DFT results

Within HSE12, face-centered cubic Rn is found to have a computed band gap of 6.26 eV.

Cd5Zn2STe6 in Cm was studied in r2SCAN, where its me* equals 0.10 m0.